Computed values

With DFT (r2SCAN), we obtain for MgPt4CuAl2 (R-3m) a ⟨q_Bader⟩(Mg) of 1.64 e, a ⟨q_Bader⟩(Pt) of -1.57 e, a ⟨q_Bader⟩(Cu) of 0.35 e and a ⟨q_Bader⟩(Al) of 2.14 e.
With DFT (r2SCAN), we obtain for MnCoZnGa (I-42m) a ⟨q_Bader⟩(Mn) of 0.46 e, a ⟨q_Bader⟩(Co) of -0.28 e, a ⟨q_Bader⟩(Zn) of -0.03 e and a ⟨q_Bader⟩(Ga) of -0.15 e.
With r2SCAN+U, we obtain for lead indium neptunium chloride (PbIn2NpCl8) (P2/m, No. 10) a calculated minimum direct band gap of 1.14 eV and a calculated E_g^SOC of 1.10 eV.
With DFT (r2SCAN), we obtain for WRu2P (P4/mmm) a volume-normalised absorption cross-section of a small spherical particle in water over 400–700 nm of 8.4 μm²/μm³ and a volume-normalised absorption cross-section of a small spherical particle in water over 700–1350 nm of 3.9 μm²/μm³.